DFT results

According to r2SCAN on r2SCAN+rVV10 geometries, an unsupported orthorhombic TiO2(001) film (α-PbO2 type, Pbcn, 6 cation layers) (2 HF adsorbed per side per 50 Å², (2×1) surface unit cell, indices of the 4.5 × 5.5 × 4.9 Å bulk cell) (remark: not checked against measurements; these methods wrongly put other TiO2 phases below rutile) has an energy relative to the bulk rutile (P42/mnm) phase and free HF at 0 K of 8.2 meV per cation and an energy of the crystal that it was cut from relative to the bulk rutile (P42/mnm) phase of -19.5 meV per cation.